Computed values

scandium niobate (space group I4$_{1}$/a, tetragonal) by SCAN+rVV10 => heat of formation -3.46 eV per atom
F9 Mn1 Ti2 (space group P$\bar{3}$m1, trigonal) by LDA => heat of formation -3.30 eV per atom
Mo1 S2 Te2 Ti1 (space group P3m1, trigonal) by r2SCAN+D3(BJ) => heat of formation -0.83 eV per atom
Cr1 Hf4 N4 (space group I4/m, tetragonal) by r²SCAN => heat of formation -1.58 eV per atom
Al1 Au1 O6 Ti2 (space group P4/mmm, tetragonal) by PBEsol => heat of formation -1.89 eV per atom
F6 In1 Mo1 (space group Fm$\bar{3}$m, cubic) by r²SCAN => heat of formation -2.67 eV per atom
Sc3AlO6 (space group R3) by WC (remark: doubtful: it includes the strain energy of another functional's geometry) => heat of formation -3.63 eV per atom
Sr4MgSe5 (space group I4/mmm) by r²SCAN => heat of formation -2.12 eV per atom
CuAg2Se (space group C2/m) by MACE-MPA-0 (machine-learned potential) => heat of formation -0.02 eV per atom
N2 Sc1 Y1 (space group R$\bar{3}$m, rhombohedral) by PBEsol => heat of formation -1.94 eV per atom
Cu2InAlSe4 (space group Ama2) by WC (remark: doubtful: it includes the strain energy of another functional's geometry) => heat of formation -0.43 eV per atom
Fe2 In1 Zr2 (space group P4/mbm, tetragonal) by TM (remark: doubtful: it includes the strain energy of another functional's geometry) => heat of formation -0.21 eV per atom